DFT results

At the PBEsol level, Pt2BaSi (P63/mmc, #194) shows a minimum optical phonon frequency ω_min at the Γ point (imaginary modes negative) of 29.48 1/cm.
According to PET-OMat-S (machine-learned potential), Al4NiCoRu2 (P4mm, #99) has a minimum optical phonon frequency ω_min at the Γ point (imaginary modes negative) of 109.0 1/cm.
According to r2SCAN, In6Al2O (Fm-3m) has a minimum optical phonon frequency ω_min at the Γ point (imaginary modes negative) of -44.66 1/cm.
According to HSE12s, Co2BeSi (P4/mmm, #123) has a minimum optical phonon frequency ω_min at the Γ point (imaginary modes negative) of 215.7 1/cm.
According to PET-MAD-S 1.6 (machine-learned potential), Ru2Ba4SO7 (C2/m, #12) has a minimum optical phonon frequency ω_min at the Γ point (imaginary modes negative) of -71.86 1/cm.
According to PET-OMat-S+D3(BJ) (machine-learned potential), GaAuSe2 (Ibam, #72) has a minimum optical phonon frequency ω_min at the Γ point (imaginary modes negative) of -45.96 1/cm.
At the r2SCAN level, hcp indium metal (P63/mmc, #194) shows a minimum optical phonon frequency ω_min at the Γ point (imaginary modes negative) of 33.32 1/cm.
According to r2SCAN, CsHgCl3 (Pm-3m) (on the lattice of CsPbCl3) has a minimum optical phonon frequency ω_min at the Γ point (imaginary modes negative) of -54.36 1/cm.
According to PET-OMat-S (machine-learned potential), CuPt6Fe (P4/mmm, #123) has a minimum optical phonon frequency ω_min at the Γ point (imaginary modes negative) of 73.39 1/cm.
At the BEEF-vdW level, CuCr5 (P4/mmm, #123) shows a minimum optical phonon frequency ω_min at the Γ point (imaginary modes negative) of 97.72 1/cm.
According to rVV10, C8H7BrS2 (P-1, #2) has a minimum optical phonon frequency ω_min at the Γ point (imaginary modes negative) of 27.16 1/cm.
At the HSE06 level, Rh3Sr4P (Pmm2, #25) shows a minimum optical phonon frequency ω_min at the Γ point (imaginary modes negative) of 26.53 1/cm.
At the MACE-MPA-0 (machine-learned potential) level, Rb4MoS4 (P-43m) shows a minimum optical phonon frequency ω_min at the Γ point (imaginary modes negative) of 23.74 1/cm.
According to PET-OMAD-S (machine-learned potential), In2B2PAs3 (Cm) has a minimum optical phonon frequency ω_min at the Γ point (imaginary modes negative) of 37.76 1/cm.
At the HSE06+D3(BJ) level, C10H16N4O4 (P21/c, #14) (at 1 GPa) shows a minimum optical phonon frequency ω_min at the Γ point (imaginary modes negative) of 24.49 1/cm.
According to PET-OMat-S (machine-learned potential), InMn2Ge (P4/mmm, #123) has a minimum optical phonon frequency ω_min at the Γ point (imaginary modes negative) of 83.21 1/cm.